molybdenum disilicide (MoSi2) (space group #139), B_i center, lowest-energy site, B coordinated by 4 Si and 4 Mo | r2SCAN | lowest of the three local vibrational mode energies of B (host atoms fixed) 62 meV | second-lowest of the three local vibrational mode energies of B (host atoms fixed) 86 meV | vibrational quantum hν of B in a rigid host (stiffest of three modes) 86 meV